DFT results

Q: What does PET-OMat-S+D3(BJ) (machine-learned potential) give for mullite-type Al4Bi2O9 (-0.75% (001) biaxial strain)?
A: The energy difference ΔE with respect to the unstrained lattice is 1.109 meV atom⁻¹ and the half-trace of the in-plane stress tensor (compression negative) is -2.001 GPa.

Task: estimate the PBEsol result for Sr3GeS (space group P3m1) (+3% (0001) biaxial strain, out-of-plane dimension fixed).
Answer: energy difference ΔE with respect to the unstrained lattice 9.767 meV atom⁻¹ and half-trace of the in-plane stress tensor (compression negative) 1.701 GPa